At the r2SCAN on r2SCAN+rVV10 geometries level, a Hf atom (bonded to 3 N and 5 C, and to 2 O of the surface) of intact adsorbed HfCp(NMe2)3 on clean monoclinic HfO$_2$(001) surface (at a coverage of 0.95/nm²) (remark: the surface is metastable, as it has a lower form; partly dissociated, with a bond stretched by over 18%; a bond of the surface opens) shows a Bader charge of Hf (ground state) of 2.41 e, a Bader charge of Hf (with the core hole, counting its charge) of 2.36 e and an adsorbate's gain of Bader electrons with the core hole (which overstates the charge transfer) of 0.28.